| formula | space group | case | theory | remark | energy relative to the unstrained cell [meV/atom] | uniaxial stress, positive in tension [GPa] |
|---|---|---|---|---|---|---|
| Mo4SSe6Te | No. 6 | +4.5% [010] uniaxial strain | GFN1-xTB (tight binding) | doubtful: it relaxed to a cell whose proportions differ from the given one's by over 8% | 13.41 | 4.571 |